Simulation summary

According to rev-vdW-DF2//r2SCAN+rVV10, the reaction N(g) → N(surface) on N/Mo(110) with 14.3 N atoms nm⁻² adsorbed on the originally clean surface (0.84 nm² cell) (remark: r2SCAN+rVV10 missed its lab check; a rebuilt layer, which a real surface needn't reach) has an average reaction energy from zero to this coverage of -6.52 eV.

According to HSE06//r2SCAN+rVV10, the reaction HF(g) → HF(surface, split or whole) on restructured pre-fluorinated rutile TiO2(110) carrying terminal and bridge-bonded F, following adsorption of 5.2 HF molecules per nm² (1.15 nm² cell) (remark: not checked against measurements; a rebuilt layer, which a real surface needn't reach; sensitive to the slab's thickness) has an average reaction energy from zero to this coverage of -0.86 eV and a coverage-averaged reaction energy, 3.5 nm⁻² → this coverage of -1.06 eV.

At the r2SCAN+rVV10 level, the reaction 1/2 H2(g) → H(surface) on H-covered Si(100) at 1.7 H atoms/nm², starting from the clean p(2×2) buckled-dimer surface (1.18 nm² cell) (remark: this method missed its lab check on metals) shows an average reaction energy from zero to this coverage of -1.05 eV.

At the HSE06//r2SCAN+rVV10 level, the reaction O(surface) + 2 HCl(g) → 2 Cl(surface) + H2O(g) on amorphous HfO2 with 7.5 oxygen atoms per nm² of its clean surface exchanged for chlorine at 2 Cl per O (1.20 nm² cell) (remark: not checked against measurements; a rebuilt layer, which a real surface needn't reach; one patch of a glass that a learned potential made; the slab may be too thin) shows an average reaction energy from zero to this coverage of -0.85 eV and a coverage-averaged reaction energy, 5.0 nm⁻² → this coverage of -0.25 eV.